{"formula": "Na₂InGaS₄", "sg": "I4̄, tetragonal", "case": "at the lattice parameters of Na₂InGaSe₄", "xc": "r2SCAN", "static εr": 10.1}
{"formula": "ZrPtGa", "sg": "P63/mmc", "case": "-0.75% uniaxial strain along [11-20]", "xc": "PET-MAD-S 1.6 (machine-learned potential)", "remark": "without LO-TO splitting", "highest phonon wavenumber at q = 0 (without LO–TO splitting) [cm-1]": 252}
{"formula": "wurtzite InSb", "sg": "P63mc", "xc": "HSE06", "theoretical electronic band gap [eV]": 0.34, "observed": "InSb (zincblende, F-43m): band gap 0.17 eV (300 K)"}
{"formula": "TaTi2MoCo2", "sg": "Fmm2", "xc": "PBEsol", "DOS near EF (about ±0.2 eV) [states/eV per atom]": 1.072, "modulus of rigidity (Hill average) [GPa]": 60.17, "aggregate Young's modulus Y (VRH) [GPa]": 164.7, "unscreened plasma energy averaged over polarisation directions [eV]": 2.701, "bulk resistivity × MFP, directional mean [10⁻¹⁶ Ω m²]": 15.92, "Poisson's ratio (Voigt–Reuss–Hill average)": 0.369}
{"formula": "rutile SnO₂", "xc": "B3PW91", "theoretical electronic band gap [eV]": 3.00, "observed": "band gap 3.6 eV (bulk)"}
{"formula": "CaYIr₂Ga", "sg": "Imm2, orthorhombic", "xc": "optB88-vdW", "DOS near EF (about ±0.2 eV) [states/eV per atom]": 0.542}
{"formula": "SnSi3", "sg": "P-3m1", "xc": "GFN1-xTB (tight binding)", "lowest zone-centre optic mode frequency (negative when imaginary) [cm-1]": 40.68}
{"formula": "CsRbCd₂P₂", "sg": "P3̄m1, trigonal", "case": "at the lattice parameters of CsKCd₂P₂", "xc": "r2SCAN", "average nearest-neighbor distance [Å]": 2.933, "⟨dNN⟩ (Rb site, 12-fold coordination) [Å]": 3.618}
{"formula": "SiSn", "sg": "P6̄m2, hexagonal", "xc": "HSE06", "volume [Å³/atom]": 27.0}
{"formula": "Sn₇Ge₃PbSi", "sg": "P3m1, trigonal", "case": "at p = 1.5 GPa", "xc": "PET-OMat-S (machine-learned potential)", "volume [Å³/atom]": 31.4}
{"formula": "MgNb2O6", "sg": "Amm2", "xc": "PBEsol", "θD from elastic constants [K]": 295.6}
{"formula": "Cs2AuAs", "sg": "Cmcm", "case": "+0.75% biaxial strain in the (001) plane", "xc": "HSE06", "theoretical electronic band gap [eV]": 1.50}
{"formula": "MoPd₆Zn", "sg": "P4/mmm, tetragonal", "xc": "HSE06", "heat of formation [eV atom⁻¹]": -0.31}
{"formula": "LaTiCu₂Ga", "sg": "I4̄m2, tetragonal", "xc": "HISS", "remark": "doubtful: it relaxed to a cell whose proportions differ from the given one's by over 8%; without LO-TO splitting", "highest phonon wavenumber at q = 0 (without LO–TO splitting) [cm-1]": 221}
{"formula": "ZrTaCoSi2", "sg": "F222", "xc": "PBEsol", "magnetization M [μB per atom]": 0.31}
{"formula": "Mg2CdZnTe4", "sg": "P-4m2", "case": "+3% biaxial strain in the (110) plane", "xc": "N12-SX", "theoretical electronic band gap [eV]": 2.24}
{"formula": "Al₄NAs₂Sb", "sg": "I4̄2m, tetragonal", "case": "at p = 0.5 GPa", "xc": "TASK", "theoretical minimum direct band gap [eV]": 1.833}
{"formula": "Al6SbAs5", "sg": "Cm", "xc": "PET-MAD-S 1.6 (machine-learned potential)", "B0 [GPa]": 64}
{"formula": "WRu", "sg": "Pm3̄m, cubic", "xc": "PBEsol", "DOS near EF (about ±0.2 eV) [states/eV per atom]": 1.722, "average vF [10⁵ m/s]": 3.685, "spin polarisation of the electronic states near the Fermi level [%]": 15.26, "largest atomic spin magnetic moment [μ_B]": 0.444}
{"formula": "SrCu₂GeS₃Se", "sg": "P1, triclinic", "xc": "r2SCAN", "me* [m_0]": 0.47}
{"formula": "Ga₄PAs₂Sb", "sg": "P4̄m2, tetragonal", "xc": "GFN1-xTB (tight binding)", "B0 [GPa]": 60}
{"formula": "Rb₃AuBr₂", "sg": "Immm, orthorhombic", "xc": "PET-OMAD-S (machine-learned potential)", "lowest zone-centre optic mode frequency (negative when imaginary) [cm-1]": 34.66}
{"formula": "NiSiS₃", "sg": "C2/m, monoclinic", "xc": "r2SCAN+rVV10", "volume [Å³/atom]": 19.6}
{"formula": "Zn₃Ag₃Al₂", "sg": "P6̄2m, hexagonal", "xc": "LDA", "DOS near EF (about ±0.2 eV) [states/eV per atom]": 0.337}
{"formula": "Ti6WO12", "sg": "R-3", "xc": "PBEsol", "remark": "doubtful: two programs disagree under PBEsol", "magnetization M [μB per atom]": 0.31}
{"formula": "Sc₄GeO₈", "sg": "C2/m, monoclinic", "xc": "PBEsol", "remark": "doubtful", "harmonic average of the effective mass of holes over crystal directions [m_0]": 6.345}
{"formula": "Ti4MoPd3", "sg": "P4/mmm", "xc": "PBEsol", "remark": "without LO-TO splitting", "highest phonon wavenumber at q = 0 (without LO–TO splitting) [cm-1]": 303}
{"formula": "BaMgPd2Zn2", "sg": "P-3m1", "xc": "PBEsol", "remark": "without LO-TO splitting", "highest phonon wavenumber at q = 0 (without LO–TO splitting) [cm-1]": 240}
{"formula": "WRh₃", "sg": "Pm3̄m, cubic", "xc": "PBEsol+DMFT", "largest paramagnetic-state d-shell local moment at long times [μ_B]": 0.085, "largest instantaneous d-shell magnetic moment [μ_B]": 1.275, "m*/m_band": 1.139}
{"formula": "ScGa2N3", "sg": "Imm2", "xc": "PBEsol", "static εr": 11.7}
{"formula": "zinc-blende ZnO", "case": "[001]–[110] shear strain: +3.38%", "xc": "rigid-ion Morse (force field)", "strain energy Es [meV atom⁻¹]": 2.865, "shear stress [GPa]": 2.333}
{"formula": "InAl₃Sb₄", "sg": "P3m1, trigonal", "case": "biaxially strained by +2% in the (112̄0) plane", "xc": "PET-OMat-S (machine-learned potential)", "strain energy Es [meV atom⁻¹]": 6.982, "average in-plane normal stress (+ tensile, − compressive) [GPa]": 1.741}